Simulation summary

[r2SCAN+U] O8P2RbW [No. 14]: net magnetic moment = 0.08 μB per atom
[r²SCAN] CsO4PuTl [No. 74]: net magnetic moment = 0.00 μB per atom
[r²SCAN] AuCoPdPt [No. 99]: net magnetic moment = 0.00 μB per atom
[r2SCAN+U] CaBiFe2O6 [I4mm]: net magnetic moment = 0.00 μB per atom
[r²SCAN] Be2H8NaPu [No. 147]: net magnetic moment = 0.42 μB per atom
[r²SCAN] Cu2K2O12S3 [No. 19]: net magnetic moment = 0.00 μB per atom
[r2SCAN+U] Cl7Li3Mn2 [No. 36]: net magnetic moment = 0.00 μB per atom
[r²SCAN] Sc3Y4 [No. 139]: net magnetic moment = 0.09 μB per atom
[r²SCAN] FeGa2Rh3 [No. 123]: net magnetic moment = 0.72 μB per atom
[r2SCAN+U] Li2CuRhO4 [P2/m]: net magnetic moment = 0.00 μB per atom
[r²SCAN] Al8Co4Mg [No. 139]: net magnetic moment = 0.12 μB per atom
[r²SCAN] Sr2AmTaO6 [P21/c]: net magnetic moment = 0.60 μB per atom
[r2SCAN+rVV10] FeTa2Se5 [Cmcm]: net magnetic moment = 0.00 μB per atom
[r²SCAN] O12P4RbYb [No. 14]: net magnetic moment = 0.06 μB per atom
[r²SCAN] O3Pd2 [No. 12]: net magnetic moment = 0.00 μB per atom
[r²SCAN] F8In2NpSr [No. 47]: net magnetic moment = 0.25 μB per atom
[r²SCAN] GeSb2Ti8 [No. 12]: net magnetic moment = 0.09 μB per atom
[r2SCAN+U+rVV10] Cs3Mn2InCl9 [P-3m1]: net magnetic moment = 0.00 μB per atom
[r²SCAN] F6Fr2Nb [No. 12]: net magnetic moment = 0.11 μB per atom
[r²SCAN] CaCuF5 [P21/c]: net magnetic moment = 0.00 μB per atom
[r²SCAN] MgNi17Y [No. 160]: net magnetic moment = 0.51 μB per atom
[r²SCAN] CaCu7O12 [No. 204]: net magnetic moment = 0.00 μB per atom
[r2SCAN+U] CsO6PuRu [No. 74]: net magnetic moment = 0.22 μB per atom
[r²SCAN] CrScSi [No. 62]: net magnetic moment = 0.00 μB per atom
[r²SCAN] CoNbSc [No. 12]: net magnetic moment = 0.00 μB per atom
[r²SCAN] Eu2LaPb3PdPt2 [No. 38]: net magnetic moment = 0.00 μB per atom
[r²SCAN] Co5Fe3 [No. 65]: net magnetic moment = 2.28 μB per atom
[r²SCAN] LaNiPt [No. 187]: net magnetic moment = 0.00 μB per atom
[r²SCAN] Ba2InO6Rh [No. 225]: net magnetic moment = 0.20 μB per atom
[r2SCAN+U] CuFe4NiO8 [No. 12]: net magnetic moment = 0.21 μB per atom
[r²SCAN] O6SbSr2Zn [No. 148]: net magnetic moment = 0.10 μB per atom
[r²SCAN] MnNi2Cu [I4/mmm]: net magnetic moment = 1.13 μB per atom